First-principles data

When PtAsS (space group P213) (on the lattice of PtSbS) is calculated with r²SCAN, the density of states within about 0.4 eV of the Fermi energy is 0.474 states/eV per atom. We ran HSE06+D3(BJ) on trigonal Nb₂Pt₂Se₅Te₃ (space group P3m1) (cell parameters taken from Ti₂Pt₂Se₅Te₃) and found that its theoretical band gap is 0.0 eV.